Calculated properties

According to r2SCAN meta-GGA, a Zn atom (bonded to 3 O; to 4 O without the defect; 2.36 Å from the defect) at interstitial H (charge -1; as a hydroxyl; nearest metals Ga at 2.3 Å, Zn at 2.4 Å, Zn at 2.5 Å, Zn at 2.6 Å and Zn at 2.6 Å) in amorphous In-Ga-Zn oxide (In:Ga:Zn = 1:3:6) (remark: such values missed their lab check; a learned potential made the glass; metals trap two of the electrons, and in HSE06 such forms are almost never as stable as charge +1; includes a lasting rearrangement of the glass) has a nuclear quadrupole coupling constant C_Q of ⁶⁷Zn of 10.1 MHz and an electric field gradient asymmetry parameter of 0.30.
According to TASK on r2SCAN geometries, Zn-site-doped ZnO (P63mc, [Al]/([Al]+[Zn]) = 2.78%, N_Al = 1.2×10²¹ cm⁻³) (periodic neutral impurities, r2SCAN lattice of the undoped host, spin-orbit coupling neglected) (remark: the same calculation in HSE06 missed its lab check) has a Fermi level relative to the valence band maximum of 3.155 eV, an upward shift of the absorption onset energy of 1.228 eV, an optical effective mass of the conduction electrons of 0.462 m_e and an unscreened Drude plasma energy of 1.87 eV.
According to HSE06 hybrid DFT, a V_Ga–H complex near the a-Al2O3/a-InGa3Zn2O8 interface (depth in a-InGa3Zn2O8 = 2.2 Å, relative to interface 1) (remark: one site in one model; a metastable level; the defect moves or rebonds away from this site; this method missed its lab check) has an ε(-1/-2) − E_VBM, a-InGa3Zn2O8 of 1.10 eV.
According to r2SCAN+rVV10 with PBEsol's Born charges and ε∞, (Ca, F) co-doped rutile TiO2 with 1 Ca replacing Ti and 2 F replacing O in 8 formula units (lowest-energy configuration found, relaxed to zero stress, space group P1, ideal rutile axes with a ≤ b, single domain at 0 K and constant strain) (remark: this method missed its lab check; undoped rutile TiO2 comes out much too soft) has a large-signal permittivity along c over ±1 MV/cm of 70.1, an induced dipole moment per unit volume at 1 MV/cm along +c or −c, whichever is dielectrically stiffer of 5.90 μC cm⁻², a volumetric energy density stored at a c-axis bias of 1 MV/cm of the stiffer polarity of 2.90 J/cm³, an induced polarization at 1 MV/cm in the softer direction along the c axis of 6.34 μC cm⁻² and a stored energy density W at E = 1 MV/cm (E ∥ c, softer sense) of 3.19 J/cm³.
At the ωB97M-V//ωB97X-D3(BJ) level, the gas-phase dissociative electron attachment e⁻ + InF3(PMe3) → InF2(PMe3)⁻ + F (remark: not checked against measurements) shows a thermochemical threshold at 0 K of 2.46 eV.
At the CCSD(T)//PBE0-D3(BJ) level, the gas-phase reaction Ta(NtBu)(NMe2)3 + H2O → Ta(NtBu)(NMe2)2(OH) + HNMe2 (remark: not checked against measurements) shows a reaction enthalpy change, ΔH_rxn (298 K) of -43.0 kJ mol⁻¹.
At the r2SCAN ΔSCF on r2SCAN+rVV10 geometries level, a Cl atom (in ClH2Si; bonded to Si) of the adsorbed product of the step O-H* + SiH2Cl2 → O-SiH2Cl* + HCl on hydroxylated wurtzite ZnO(0001) (5.6 bridging OH/nm²) (coverage 0.92 × 10¹⁴ cm⁻²) (remark: its lab check passed, but had no case like this; the slab has an unscreened polarization field; the slab's own field lowers the top's lines by roughly 0.2 eV against the substrate's; the product may have lower forms) shows a binding energy Eb of the chlorine 2p3/2 level with respect to the vacuum level of the surface without adsorbates (calibrated to one measured line) of 203.57 eV.
According to r2SCAN+rVV10//rev-vdW-DF2, the reaction SiIN(CH3)2* → SiN(CH3)2* + I* on Si-terminated HfSi(210) (axes b < c < a) (remark: not checked against measurements) has an energy change of the surface reaction, each species adsorbed on its own of -0.19 eV.
According to r2SCAN meta-GGA, a Zn atom (bonded to 4 O at 1.95 to 2.26 Å) in amorphous In-Ga-Zn-O (In:Ga:Zn = 2:1:1) (pristine structure from quench run 3) (remark: such values missed their lab check; a learned potential made the glass) has a nuclear quadrupole coupling constant C_Q of ⁶⁷Zn of 22.7 MHz and an electric field gradient asymmetry parameter of 0.15.
According to HISS, H at an interstitial site paired with a C substitutional on Si in β-Si3N4 (M_tot = 0 μ_B at q = +1, M_tot = 1 μ_B at q = 0) (remark: one charge is never the lowest (negative U); one vibration describes it poorly; such barriers missed their lab check, and real ones can be far lower) has a Marcus barrier height for electron trapping at the defect with charge +1 of 0.90 eV, a classical barrier for hole capture at charge state 0 (configuration-coordinate diagram) of 1.96 eV and a Marcus-theory energy barrier to hole capture, initial charge 0 of 1.00 eV.
At the r2SCAN+rVV10//rev-vdW-DF2 level, HCOOH* → HCOO* + H* on Mo(111) (remark: the same calculation in rev-vdW-DF2 missed its lab check) shows a barrier height from the adsorbed reactant to the transition state of 0.52 eV and a transition-state level on the energy profile, with the gas-phase reactant as zero of -1.45 eV.
At the r2SCAN+rVV10 level, anatase TiO2 with 1 Si for Ti in 8 formula units (stress-free, space group P-42m, the ideal anatase cell's axes a ≤ b) (remark: this method missed its lab check) shows a soft-mode frequency (E ∥ a) of 273 cm⁻¹, a frequency of the soft mode polarized along b of 273 cm⁻¹, a soft-mode frequency along the c axis of 240 cm⁻¹, a soft-mode fraction of the ionic dielectric constant along a of 0.31, a soft-mode share of the b-axis lattice permittivity of 0.31 and a c-axis soft-mode contribution normalized to the c-axis ionic dielectric constant of 0.11.
According to transition-state theory on ωB97M-V//r2SCAN+rVV10, the reaction O-HfI3* + H2O → O-HfI2(OH)* + HI (co-reactant's ligand exchange; following O-H* + HfI4 → O-HfI3* + HI; the grafted Hf is bonded to two O and one OH of the surface) on hydroxylated monoclinic HfO2(-111), with 2.3 terminal OH and 2.3 bridging OH per nm² (1.31 nm² cell) (remark: r2SCAN+rVV10 missed its lab check on barriers; the barrier may be largely the molecule's release from another site; the products lie above the transition state) has a base-10 logarithm of the rate constant (s⁻¹) at 100 °C, with the adsorbed state as the initial state of -4.2, a base-10 logarithm of the rate constant (s⁻¹) at 200 °C, with the adsorbed state as the initial state of -0.4, a base-10 logarithm of the rate constant (s⁻¹) at 300 °C, with the adsorbed state as the initial state of 2.1 and a base-10 logarithm of the rate constant (s⁻¹) at 400 °C, with the adsorbed state as the initial state of 3.8.
At the ωB97X-D3(BJ) level, the transition state of the gas-phase reaction Mo(cyclo[CH2CHCHCHCHCHCH])(CO)2 + Si(OH)(NH2)3 → MoH(cyclo[CH2CHCHCHCHCHCH])(OSi(NH2)3)(CO)2 (singlet path; second reactant: a molecular model of a silanol on nitride; surface modeled: silicon nitride) shows a d(H–O) of the breaking bond of 1.47 Å, a breaking-bond H-O MBO of 0.19, a r_Mo–H (forming bond) of 1.68 Å, a Mayer bond index for the forming Mo-H bond of 0.59, a r_Mo–O (forming bond) of 2.17 Å and a Mayer bond index for the forming Mo-O bond of 0.42.
According to PBEsol on r2SCAN+rVV10 geometries, a freestanding ZrO2 membrane with (001) faces and 6 cation layers, derived from the polar oIII polymorph (Pca2_1) (polar axis c, with 2 × (OH⁻ added on the positive face and H⁺ added on the negative face) per 27 Å² cell, faces named by its polarization as cut) (remark: not checked against measurements) has a total energy of the corresponding bulk phase relative to the bulk m-phase (P21/c) of 52.3 meV per cation.
At the DFT (PBEsol) level, the band of the symmetric Si-N stretch of NH bonded to two Si (one mode per cell) on amorphous Si2N2O with 1.7 NH2, 3.4 OH and 3.4 NH per nm² (1.2 nm² cell) (remark: one small patch, and a learned potential made the glass) shows a ⟨d⟩ of the stretching bonds of 1.723 Å.
At the r2SCAN meta-GGA level, nitrogen vacancy near the Al2O3/GaN(0001) interface (4.1 Å into the GaN from interface 1, the Ga face, (0001), of GaN against Al2O3, at a site bonded to 4 Ga, Fermi level at the VBM of GaN, against N2 molecules) (remark: one site in one model; not checked against measurements) shows a formation energy, charge state +3 of 2.08 eV, a formation energy, charge state +2 of 2.02 eV, a formation energy, charge state +1 of 1.94 eV, a formation energy, charge state 0 of 4.23 eV and a formation energy, charge state -1 of 6.67 eV.
At the rev-vdW-DF2 level, Al(C2H5)3F on Al-terminated Al3Ta(110) shows an adsorbate net charge from Bader charge analysis of -0.98 e, an adsorption-induced work function shift Δφ for a surface area of 1.4 nm² per adsorbate of 0.38 eV and an upper end of the adsorbate's harmonic vibrational spectrum of 3001 cm⁻¹.
At the a collision-limit estimate on ωB97M(2)//PBE0-D3(BJ) level, the gas-phase reaction BiH2(SiH3) → BiH2 + SiH3 (remark: not checked against measurements) shows a log₁₀ of the upper-bound high-pressure-limit rate coefficient in s⁻¹ at 200 °C of -6.9, a log₁₀ of the upper-bound high-pressure-limit rate coefficient in s⁻¹ at 300 °C of -2.8 and a log₁₀ of the upper-bound high-pressure-limit rate coefficient in s⁻¹ at 400 °C of 0.2.
According to rev-vdW-DF2, CHC* → C2* + H* on Ru(0001) (remark: not checked against measurements) has an energy change of the surface reaction, each species adsorbed on its own of 0.48 eV.
At the r2SCAN meta-GGA level, Ir on Cu's site in amorphous Cu50Zr50 (mean over sites) (remark: this method missed its lab check; a learned potential made the glass; sites were chosen for an easy hop of the host's atom) shows a relative activation energy for vacancy hopping vs Cu (barrier difference less binding) of 0.06 eV.
According to harmonic transition-state theory on RPBE//rev-vdW-DF2, scission of Ir(CH2CHCH2)2* into Ir(CH2CHCH2)(CH2CHCH)* and H* on the (011) face of IrSi terminated by Si (axes b < a < c) has a log10 of the forward rate coefficient in s⁻¹ at 200 °C of 8.4, a log10 of the forward rate coefficient in s⁻¹ at 300 °C of 9.4, a log10 of the forward rate coefficient in s⁻¹ at 400 °C of 10.2 and a 300 °C reverse rate constant per site at unit coverages, log10(k/s⁻¹) of 8.7.
At the PBE0-D3(BJ)/SMD//B3LYP-D4 level, the aqueous reaction H2O2 + [Si(OH)3(OIn(OH)3)]⁻ → [In(OH)3(OOH)]⁻ + Si(OH)4 (undissociated species, c = 1 mol/L, pure H2O as implicit solvent only) (remark: checked against only a few measurements) shows a ΔG_rxn at 25 °C of 25.5 kJ mol⁻¹.
At the transition-state theory on HSE06-D3(BJ)//r2SCAN+rVV10 level, the reaction CH3* + H* → CH4(g) (recombinative desorption) at the two atoms of one dimer (Ge-CH3 and Ge-H) on otherwise hydrogen-terminated Ge(001) 2x1 surface (lateral cell area of 2.56 nm²) (remark: r2SCAN+rVV10 missed its lab check on barriers) shows a log10(k/s⁻¹) at 300 °C of -7.3, a log10(k/s⁻¹) at 400 °C of -4.2 and a log10(k/s⁻¹) at 500 °C of -1.9.
At the CCSD(T)//ωB97X-D3(BJ) level, the gas-phase dissociative electron attachment e⁻ + SnH3(NHMe) → SnH3 + NHMe⁻ (remark: not checked against measurements) shows a thermochemical threshold at 0 K of 2.42 eV.
According to CCSD(T)//ωB97X-D3(BJ), dissociative electron attachment to gas-phase W(CO)(N2) producing W(N2)⁻ and CO (remark: not checked against measurements; a ground state's spin is unsure) has a thermochemical threshold at 0 K of 0.14 eV.
At the PBE0-D3(BJ) on r2SCAN+rVV10 geometries level, the reaction Si-N + H2 → Si-H + H-N of one molecule with one Si-N bond in amorphous SiOCN with 11% H (modelled as Si40O40N18C10H14) (at one 1.71 Å bond picked as typical, with the attacked Si bonded to 1 O and 3 N, and the leaving N to 3 Si at angles of 117° and 135° to the bond) (remark: barely checked against measurements; the glass is a bond-switching model; probably about 0.2 eV too low, to judge by coupled cluster on molecules; the attacked bond doesn't fully break; a higher saddle may lie on the way) shows a transition state energy ETS (referenced to the free gas and pristine glass) of 2.62 eV and an ETS − E(lowest state of the molecule beside the bond) of 1.23 eV.
At the r2SCAN meta-GGA level, LiNbO3 (R3c) (LiNbO3-type structure, in tension along [0001], other stresses relaxed) (remark: past the first instability in r2SCAN) shows a transverse strain ε⊥ orthogonal to [2-1-10] and the load under an applied tensile strain of 12.5% of -2.3 %, a transverse strain ε⊥ orthogonal to [2-1-10] and the load under an applied tensile strain of 15% of -2.5 %, a transverse strain ε⊥ orthogonal to [2-1-10] and the load under an applied tensile strain of 17.5% of -2.7 %, a transverse strain ε⊥ orthogonal to [2-1-10] and the load under an applied tensile strain of 20% of -2.7 %, a transverse strain ε⊥ orthogonal to [2-1-10] and the load under an applied tensile strain of 22.5% of -2.6 % and a transverse strain ε⊥ orthogonal to [2-1-10] and the load under an applied tensile strain of 25% of -2.4 %.
According to optB88-vdW//rev-vdW-DF2, the reaction AlH(acac)* → Al(acac)* + H* on Co(0001) (acac: acetylacetonate) (remark: this method puts whole depositions too far uphill) has an energy change of the surface reaction, each species adsorbed on its own of -0.08 eV.
According to r2SCAN+rVV10, a freestanding TiO2 thin film with (001) surfaces and 4 cation layers derived from the orthorhombic α-PbO2-type structure (Pbcn) (clean slab, indexed to a 4.5 × 5.5 × 4.9 Å bulk cell) (remark: not checked against measurements; these methods wrongly put other TiO2 phases below rutile) has an energy difference ΔE relative to the bulk tetragonal rutile (P42/mnm) phase of 561.1 meV per cation and an E_bulk(parent crystal) − E_bulk(rutile, P42/mnm) of -26.6 meV per cation.
At the LAK on r2SCAN geometries level, an O atom (bonded to 2 In and 2 Zn at 1.91 to 2.35 Å) in amorphous In-Ga-Zn-O (In:Ga:Zn = 5:1:3) (pristine structure from quench run 1) (remark: such values missed their lab check; a learned potential made the glass) shows a C_Q(¹⁷O) of 3.25 MHz.
At the PBE0-D3(BJ)/SMD//B3LYP-D4 level, the aqueous cleavage of the Ga-N bond of [Ga(OH)3-NH2]⁻ (a cluster model of GaN in an alkali) by H3PO4 (3 further explicit waters, etchant at 1 mol/L, a path on which the metal first binds the new group) (remark: this method missed its lab check; includes the metal's uptake of water; the metal may hold too few waters) shows a Gibbs free energy of the reactant complex relative to the separated reactants at 25 °C of -95.6 kJ mol⁻¹, a Gibbs free energy of the first transition state (Ga-O bond formation) relative to the separated reactants at 25 °C of -80.6 kJ mol⁻¹, a ΔG of the intermediate vs. separated reactants (bond intact, new ligand other than H2O on the metal, 25 °C) of -109.8 kJ mol⁻¹, a G_rel(TS2) at 25 °C (Ga–N bond rupture, isolated reactants = 0) of -70.9 kJ mol⁻¹ and a Gibbs energy ΔG of the post-reactive complex relative to the reactants at infinite separation (25 °C) of -106.1 kJ mol⁻¹.